First-principles data

Within DFT-r2SCAN, NbCu2 in Fd-3m, cubic (remark: doubtful) is found to have an atomic volume of 13.6 A^3/atom.
AlB2 in P6/mmm, hexagonal was studied in DFT-PBEsol, where its atomic volume equals 8.5 A^3/atom.
ScNbN2 in R3m was studied in DFT-PBEsol, where its atomic volume equals 10.7 A^3/atom.
Within DFT-r2SCAN, Rb2Al2BiAsH2 in Pm, monoclinic (superlattice period 1 + 1) is found to have an atomic volume of 26.1 A^3/atom.
Within DFT-PBEsol, CoPt2NiAl4 in Pmmm, orthorhombic is found to have an atomic volume of 12.9 A^3/atom.
LaScAg2Cd2P4 in P3m1, trigonal (superlattice period 2 + 2) was studied in BEEF-vdW, where its atomic volume equals 21.5 A^3/atom.
ThSnS3 in P21/m was studied in DFT-HSE06, where its atomic volume equals 25.1 A^3/atom.
ordered Ba0.5Sr0.5Pb2 in P2_1/m, monoclinic (superlattice period 2 + 2) was studied in PET-OMAD-S (machine-learned potential) (remark: doubtful: it relaxed to a cell whose proportions differ from the given one's by over 8%), where its atomic volume equals 35.2 A^3/atom.